| Crystal | Case | Functional | Remark | Lower bound on the mean static permittivity | Total (electronic + ionic) out-of-plane dielectric constant | Lower bound on the static permittivity along a | Lower bound on the static permittivity along b | Static permittivity ε_c |
|---|---|---|---|---|---|---|---|---|
| SrTiO3 with the perovskite structure | (001) film coherently strained to SrRuO3, space group P1, pseudocubic axes a ≤ b, single domain, 0 K, constant strain | LDA | the same calculation in r2SCAN+rVV10 missed its lab check; a very soft mode makes the permittivity uncertain normal to the film; functionals disagree over twofold along one direction; functionals disagree on how polar it is; the cell is polar, so this may be a frozen ferroelectric's response; its symmetry isn't settled; omits the quantum motion that keeps real SrTiO3 non-polar | 350 | 481 | 340 | 320 | 481 |